First-principles data

a free-standing (100) film of 7 cation layers cut from rock salt (Fm-3m) MgO, 3×3 cell, bare, doped with 1 Be for Mg per 79 Å² cell, dopants in the middle layers
functional: LDA on r2SCAN+rVV10 geometries
remark: not checked against measurements
solution energy (taking up wurtzite BeO and giving off rock-salt MgO): 1.746 eV per Be
absolute change in vacuum-level offset upon doping: 0.30 eV